Calculated properties

Calculations on LiBiO3 in R-3c with DFT (PBEsol) yield a volume of 12.5 Å³ per atom.
Calculations on Sr2ZnOsO6 in Fm-3m, cubic with MACE-MPA-0 (machine-learned potential) yield a volume of 12.9 Å³ per atom.